Calculated properties

HSE06 (partly with r2SCAN force constants) + T-matrix and Boltzmann transport predicts that Au in an interstitial position in zinc blende SiC (+1 charge state, 1 × 10²⁰ defects per cm³, at 300 K within the relaxation time approximation, excluding scattering by free carriers) (remark: the same calculation in r2SCAN missed its lab check on dopants that give free carriers; the defect's scattering is probably a little low; from a small supercell, whose images affect the defect strongly) has a vibrational frequency below which modes carry 50% of the phonon heat flux of 5.5 THz and a mean free path below which phonons carry 50% of the heat of 130 nm.